With r2SCAN, we obtain for a Ga atom (bonded to 4 O; 3.74 Å from the defect) at an O vacancy with one H 2.0 Å away (charge -1; as H on metal; the missing O was bonded to 3 In; the metals nearest to the vacant site are In at 1.7 Å, In at 1.7 Å, In at 2.2 Å, Ga at 3.6 Å and Ga at 3.6 Å) in amorphous In-Ga-Zn oxide (In:Ga:Zn = 3:1:2) (remark: such values missed their lab check; a learned potential made the glass; metals trap two of the electrons, and in HSE06 such forms are almost never as stable as charge +1; the sign means little, as η is near 1) a ⁷¹Ga C_Q of 11.3 MHz and a ηQ of 0.90. With optB86b-vdW, we obtain for a bilayer of HfSSe (Se-Hf-S from the bottom) on ZrS2 in AbC AbC stacking (sites lettered from the bottom, anions in capitals, strained to a common lattice) (remark: not checked against measurements) a computed energy band gap of 0.46 eV. Calculations on gaseous AlMe2(NCO) (name: (isocyanato)dimethylaluminium) with binary-encounter-Bethe (BEB) theory on Hartree-Fock orbitals with an ωB97M-V threshold (remark: this method missed its lab check) yield a total electron-impact ionization cross section at the peak of 12.5 Å². Calculations on the reaction B-O + CH3OH → B-OCH3 + H-O of one molecule with one B-O bond in borophosphosilicate glass with a 3:2:14 molar ratio of boron to phosphorus to silicon (model composition Si28B6P4O75) (unreacted molecule beside a typical bond of length 1.36 Å, where the B under attack has 3 O neighbors and the departing O has 1 B and 1 Si, at 124° to the bond) with r2SCAN+rVV10 (remark: the glass is a bond-switching model) yield a QTAIM charge of the attacked B center of 2.43 e, an AIM charge on the departing oxygen atom of -1.62 e, a net Bader charge on the reacting molecule's O of -1.18 e and a q_Bader(transferred H) of 0.62 e. With rev-vdW-DF2, we obtain for a van der Waals bilayer of WSSe in AbA BcB registry with the Se sides of its two Se-W-S layers facing each other (under +4% biaxial strain, stacking listed bottom to top, anions in uppercase) (remark: not checked against measurements) a valence band edge referenced to the upper vacuum level of -5.670 eV and an E_CBM − E_vac (top side) of -4.913 eV. Calculations on a Zn atom (bonded to 3 O; to 4 O without the defect; 1.78 Å from the defect) at an O vacancy (charge 0; the missing O was bonded to 1 Ga and 2 Zn; nearest metals Ga at 1.5 Å, Zn at 1.5 Å, Zn at 1.8 Å, Ga at 3.1 Å and Zn at 3.2 Å) in amorphous gallium zinc oxide with an atomic Ga:Zn ratio of 1:5 with r2SCAN (remark: such values missed their lab check; a learned potential made the glass) yield a nuclear quadrupole coupling constant C_Q of ⁶⁷Zn of 17.9 MHz and a ηQ of 0.61. Calculations on a Ta substitutional (Ta_Ge) in germanium-I (at the measured lattice, charge -1, spin 1, about Td symmetry, nucleus: Ge with 3 Ge at 2.44 Å and 1 Ta at 2.52 Å, 2.52 Å from the atom with the most spin, mean of 4 alike) with r2SCAN on HSE06 geometries yield a Voronoi spin population of the atom of 0.047 electrons. With r2SCAN with half a core hole, we obtain for an O atom (neighbours Ga at 1.86 Å (which has 4 O), Ga at 1.89 Å (4 O), Zn at 1.96 Å (4 O); 3.16 Å from the defect) at an O vacancy (charge +2; the missing O was bonded to 2 Ga and 1 Zn; nearest metals Zn at 2.7 Å, Ga at 2.7 Å, Ga at 3.1 Å, Zn at 3.7 Å and Ga at 3.8 Å) in amorphous gallium zinc oxide with an atomic Ga:Zn ratio of 1:1 (1 eV smearing, energy calibration from the experimental ZnO peak position) (remark: such values missed their lab check; a learned potential made the glass) an O K-edge onset energy (σ = 0.25 Mb) of 532.26 eV, an E_centroid (O K-edge XAS, 528–548 eV) of 538.80 eV, an O K-edge XAS peak position (1st of 3 peaks) of 535.8 eV, an energy position of oxygen K-edge XANES peak 2 of 3 of 537.8 eV and a position of the 3rd of 3 oxygen K-edge X-ray absorption peaks of 542.3 eV. With r2SCAN+rVV10 on rescaled r2SCAN geometries, we obtain for an interstitial C atom (C_i) in Ta5N6 (#193) (lowest-energy site, kick-out configuration with C on the N site, C coordinated by 1 N, host N displaced from lattice sites, C from CH4 releasing H2) (remark: not checked against measurements; the real crystal is probably full of vacancies, unlike this ideal one) a solution energy without ZPE correction of 5.02 eV and a dissolution energy with r2SCAN zero-point correction of 4.49 eV. Calculations on the band of the Si-O stretch of OH bonded to Hf and Si (one mode per cell) at the reacting site after the step O-HfCl3* + MeOH → O-HfCl2(OMe)* + HCl (earlier: HfCl4 binds at O-H and loses Cl as HCl) on Q³ α-cristobalite SiO2(101) surface (4.9 SiOH nm⁻²) (computational cell 1.6 nm² in area) with rev-vdW-DF2 (remark: the product may have lower forms) yield an average length of the bonds undergoing the stretching vibration of 1.682 Å. With ωB97M-V//ωB97X-D3(BJ), we obtain for the gas-phase protolysis Pt(MeCp)(CH3)3 + HCl → Pt(CH3)3Cl + MeCpH (MeCpH: 1-methylcyclopentadiene) (remark: this method missed its lab check on transition metals' reaction enthalpies) a reaction free energy ΔG at 200 °C and 1 bar of 26.3 kJ/mol, a reaction free energy ΔG at 300 °C and 1 bar of 21.3 kJ/mol and a reaction free energy ΔG at 400 °C and 1 bar of 16.4 kJ/mol. Calculations on Se incorporated on the O sublattice (Se_O) in monoclinic hafnium oxide (#14) (3-coordinated O site, charge-neutral, Se off-centre) with PBEsol yield a smallest eigenvalue of the on-site force-constant matrix of Se of 8.7 eV/Å², an intermediate principal on-site spring constant k_mid of selenium of 11.8 eV/Å² and an on-site spring constant k_max of selenium in the direction of greatest stiffness of 30.9 eV/Å². With PBEsol on rescaled r2SCAN geometries, we obtain for a free-standing 0.71 nm thick (111) film of Al3Sc (Pm-3m) (3 atomic layers, 300 K, current along [1-21]) (remark: not checked against measurements; very sensitive to the Fermi level) a G_ball/W of 2.51 G₀/nm, a ballistic conductance per unit area of 0.276 ×10¹⁵ S/m², a Sharvin conductance per unit area relative to the bulk value of 0.487 and a conductivity ratio σ/σ_bulk assuming equal, constant relaxation times of 0.176. Calculations on the reaction Si-H* + AlCl3 → Si-Cl* + AlHCl2 (ligand's swap with surface hydrogen) on H-saturated Si(100)-2×1 (two H per dimer, one on each Si) (simulation box cross-sectional area: 1.18 nm2) with transition-state theory on RPBE//r2SCAN+rVV10 (remark: not checked against measurements) yield a log10 of the gas-surface reaction rate per available site (s⁻¹) at a reactant partial pressure of 1 Torr and 100 °C of -12.8, a log10 of the gas-surface reaction rate per available site (s⁻¹) at a reactant partial pressure of 1 Torr and 200 °C of -9.9, a log10 of the gas-surface reaction rate per available site (s⁻¹) at a reactant partial pressure of 1 Torr and 300 °C of -7.9 and a log10 of the gas-surface reaction rate per available site (s⁻¹) at a reactant partial pressure of 1 Torr and 400 °C of -6.5. With HSE06, we obtain for Sr on Zr's site in monoclinic ZrO2 (P21/c) (net spin 2 μB at charge +2 and 1 μB at charge +1, in a metastable form at charge +1) (remark: the same atoms are lower as another defect; the host also self-traps holes; from an extrapolated curve; such barriers missed their lab check, and real ones can be far lower) a classical hole trapping barrier from configuration-coordinate potential energy curves, defect charge +1 before capture of 0.13 eV and a Marcus barrier for hole capture in charge state +1 of 0.15 eV. Calculations on one Ca atom on free-standing monolayer GaS with one S vacancy in the upper face (where it lands from below) with r2SCAN+rVV10 yield a Bader charge on the Ca atom of 1.53 e, a Ca magnetic moment (Hirshfeld) of 0.00 μ_B, a net magnetic moment (spin) of 0.0 μ_B and a d_min(Ca–S) of 2.60 Å. With LAK on r2SCAN geometries, we obtain for an O atom (bonded to 1 Ga and 3 Zn; 3.11 Å from the defect) at interstitial H (charge +1; as a hydroxyl; nearest metals Ga at 2.4 Å, Zn at 2.5 Å, Zn at 2.5 Å, Zn at 2.7 Å and Zn at 2.7 Å) in amorphous Ga-Zn oxide (Ga:Zn = 1:2) (remark: such values missed their lab check; a learned potential made the glass; includes a lasting rearrangement of the glass) a nuclear quadrupole coupling constant C_Q of ¹⁷O of -2.87 MHz. Calculations on 1L GaInS3 (α-In2Se3 prototype, bottom→top S-Ga-S-In-S) (polar form = fourfold metal below, reversed form = fourfold metal above, evaluated at the polar form's lattice) with HSE06 on r2SCAN+rVV10 geometries (remark: not checked against measurements) yield a top of the valence band at 0.36 of the distance from Γ to M referred to the vacuum level above of -6.260 eV and a vacuum-aligned CBM at the Gamma point (top-side vacuum reference) of -3.743 eV. With RPBE on rescaled r2SCAN geometries, we obtain for a free-standing 0.71 nm thick (111) film of Ag (Fm-3m) (3 atomic layers, with 6.9 H atoms/nm² adsorbed in an ordered layer on the top face, 300 K, current along [10-1]) (remark: not checked against measurements) a G_ball/W of 4.58 G₀/nm, a ballistic conductance per unit area of 0.487 ×10¹⁵ S/m², a Sharvin conductance per unit area relative to the bulk value of 0.562, a conductivity ratio σ/σ_bulk assuming equal, constant relaxation times of 0.403 and a ballistic conductance ratio G/G_clean (same crystallographic direction) of 0.537. With rev-vdW-DF2, we obtain for the band of the rock of CH3 bonded to Si (the highest in wavenumber of 3 such; 3 modes per cell) at the reacting site after the step O-H* + SiMe3(NMe2) → O-SiMe3* + HNMe2 on amorphous InGaZnO4 surface carrying 6.9 × 10¹⁴ OH/cm² (computational cell 1.2 nm² in area) (remark: such values missed their lab check in r2SCAN+rVV10; one small patch, and a learned potential made the glass; the product may have lower forms) an ω_harm (intensity-weighted mean) of 827 cm⁻¹. Calculations on an O atom (of a hydroxyl; neighbours Ga at 1.97 Å (which has 4 O), In at 2.21 Å (6 O), In at 2.42 Å (6 O); H at 0.995 Å; 1.0 Å from the defect) at interstitial H (charge +1; as a hydroxyl; nearest metals Ga at 2.3 Å, In at 2.6 Å, In at 2.6 Å, Ga at 2.7 Å and Ga at 2.7 Å) in amorphous indium gallium oxide with an atomic In:Ga ratio of 1:2 with r2SCAN with half a core hole (remark: such values missed their lab check; a learned potential made the glass) yield an O K-edge onset energy relative to that of the same atom in the defect-free cell of 1.85 eV and an O K-edge absorption centroid shift relative to the same atom without the defect of 1.44 eV. With harmonic transition-state theory on RPBE//rev-vdW-DF2, we obtain for the reaction Ti(Cp)* → Ti(cyclo[CCHCHCHCH])* + H* on Si/Ti-terminated Ti5Si3(0001) (remark: the program warned about an electronic state) a log10 of the reverse rate constant in s⁻¹ at 300 °C, per site at unit coverages of 2.4. Calculations on the reaction Ni(dmap)2(g) + AlH3(N(CH3)3)(g) → NiAl(s) + 2 CH3N(CH3)CH2C(CH3)O(g) + N(CH3)3(g) + 5/2 H2(g) (dmap: 1-dimethylamino-2-propoxide) with ωB97M(2) with measured sublimation enthalpies and rev-vdW-DF2's formation energy of the solid (remark: the same calculation in ωB97M-V missed its lab check) yield a ΔH_298K for the reaction of 0.50 eV. With RPBE on rescaled rev-vdW-DF2 geometries, we obtain for subsurface interstitial B under the Si-terminated NiSi2(111) surface (2.0 B atoms/nm², most stable site 2.58 to 5.16 Å deep) (remark: the same calculation in rev-vdW-DF2 missed its lab check on pure metals) an absorption energy of B relative to BH3(g) − 3/2 H2(g) (negative = exothermic) of 2.19 eV and an E_rel with respect to B_ads of 1.12 eV.